Simulation summary

| Compound | Space group | Method | Bulk modulus [GPa] |
|---|---|---|---|
| AlIn4GaN6 | Cm, #8 | PET-MAD-S 1.6 (machine-learned potential) | 158 |
| Th2FeReB8 | Amm2 | PET-OMat-S (machine-learned potential) | 220 |
| ZrV3 | Fm-3m, #225 | DFT (PBE) | 144 |
| CuAuIn2 | Cmmm | SevenNet-0 (machine-learned potential) | 72 |